Computed values

Task: estimate the ωB97M-V//ωB97X-D3(BJ) result for gaseous MoO2Cl(OH) (name: chloro(hydroxo)dioxomolybdenum).
Answer: energy change of the cation on relaxation from the neutral geometry -0.48 eV and energy change of the anion on relaxation from the neutral geometry -0.98 eV